orthorhombic La4NiGa3 (space group #25), Zr_La (9-fold site), sublattice concentration 1/16 / SevenNet-0 (machine-learned potential) (remark: doubtful: it relaxed to a cell whose proportions differ from the given one's by over 8%) / substitutional energy 0.5 eV
tetragonal CaCuO2 (space group #123), Co_Cu, sublattice concentration 1/8 / r2SCAN (remark: doubtful) / substitutional energy -0.8 eV
trigonal Sc2HfN3 (space group #164), C_N (next to 3 Hf and 3 Sc), sublattice concentration 1/12 / HSE06 / substitutional energy 1.9 eV
tetragonal CuO (copper monoxide) (space group #131), Cr_Cu, sublattice concentration 1/16 / PBEsol / substitutional energy -1.6 eV
tetragonal SrCaAg2 (space group #123), Sc_Sr, sublattice concentration 1/8 / PBEsol / substitutional energy 0.4 eV
chalcopyrite zinc tin diarsenide, Be_Zn, sublattice concentration 1/8 / r2SCAN+D3(BJ) / substitutional energy 0.1 eV
MnCo2Al (space group Fm-3m), Sn substituting for Mn, 1 in 8 / r2SCAN / substitutional energy 1.2 eV
hexagonal Zr3GaN2 (space group #194), C_N, sublattice concentration 1/12 / PBEsol / substitutional energy 1.8 eV
TaIr (space group Pmma), Cd substituting for Ir (site 2 of 2), 1 in 12 / PET-OMAD-S (machine-learned potential) / substitutional energy 2.3 eV
orthorhombic Ti2As (space group #62), Ga_As, sublattice concentration 1/8 / r2SCAN / substitutional energy 1.9 eV
Au2Zn3 (space group P-3m1), Pd substituting for Au, 1 in 18 / MACE-MPA-0 (machine-learned potential) / substitutional energy -0.5 eV
Co3Si (space group P63/mmc), Pb substituting for Co, 1 in 18 / vdW-DF-cx (remark: doubtful: it includes the strain energy of another functional's geometry) / substitutional energy 4.2 eV
hexagonal Hf4AlC2Sb (space group #187), Ge_Sb, sublattice concentration 1/4 / SOGGA / substitutional energy -0.3 eV
GdCrO3 (space group Pnma), N substituting for O (4-fold site), 1 in 24 / r2SCAN (remark: not the ground state) / substitutional energy 4.2 eV
monoclinic In2Ga3PAs4 (space group #8), Sn_In (next to 3 As and 1 P), sublattice concentration 1/6 / r2SCAN (remark: doubtful) / substitutional energy 1.4 eV
La3Co2Ni4 (space group C2/m), Ba substituting for La (site 2 of 2), 1 in 9 / r2SCAN+rVV10+SOC / substitutional energy 1.4 eV